Simulation summary

DFT (LDA) gives Ag2Ga2GeO6 (space group C2/m) (pressure: 9 GPa) a computed band gap of 1.11 eV.